Computed values

Within DFT-HSE06, cubic Ba2LaSbO6 (Fm-3m, No. 225) (remark: doubtful: it includes the strain energy of another functional's geometry) is found to have an enthalpy of formation of -2.72 eV atom⁻¹.
tetragonal CaPt2Au4 (I4/mmm, No. 139) (+1.2% uniaxial deformation along [110]) was studied in HISS, where its theoretical band gap equals 0.00 eV.
Within DFT-r2SCAN, hemusite (Cu6SnMoS8) (under an applied pressure of 8 GPa) is found to have a theoretical E_g^dir of 1.064 eV.
Within BEEF-vdW, Ti2Pt3 (Cmcm) (on the lattice of Ti2Ni3) is found to have a D(E) averaged from about 0.2 eV below to about 0.2 eV above E_F of 0.744 states/eV per atom.